Computed values

Ba2RhSb in Amm2 by r2SCAN+rVV10 => wavelength of the dip in R(λ) 410 nm, reflectivity at the dip wavelength 33 %
In15Bi4Sb in P4/mmm by r2SCAN+rVV10 => wavelength of the dip in R(λ) 480 nm, reflectivity at the dip wavelength 78 %
Ir3Ru5 in Pmm2, No. 25 by r²SCAN => wavelength of the dip in R(λ) 690 nm, reflectivity at the dip wavelength 65 %
Y4Cu3Bi8 in P-4m2 by r2SCAN+rVV10 => wavelength of the dip in R(λ) 560 nm, reflectivity at the dip wavelength 50 %
CaAu2Zn6 in P4/mmm by r²SCAN => wavelength of the dip in R(λ) 530 nm, reflectivity at the dip wavelength 62 %
KO8TeV2 in C2/m, No. 12 by r²SCAN => wavelength of the dip in R(λ) 600 nm, reflectivity at the dip wavelength 7 %
CsMn(CN)3 in Fm-3m by r²SCAN => wavelength of the dip in R(λ) 700 nm, reflectivity at the dip wavelength 3 %
Y8As3PTe3 in R-3m by r2SCAN+rVV10 => wavelength of the dip in R(λ) 550 nm, reflectivity at the dip wavelength 22 %
BiSn in P4/nmm, No. 129 by r2SCAN+rVV10 => wavelength of the dip in R(λ) 540 nm, reflectivity at the dip wavelength 62 %
MnPdSc2 in P4/mmm, No. 123 by r²SCAN => wavelength of the dip in R(λ) 420 nm, reflectivity at the dip wavelength 31 %
TbZn3 in Pnma, No. 62 by r²SCAN => wavelength of the dip in R(λ) 480 nm, reflectivity at the dip wavelength 52 %
PdRu5Y6 in Immm, No. 71 by r²SCAN => wavelength of the dip in R(λ) 400 nm, reflectivity at the dip wavelength 36 %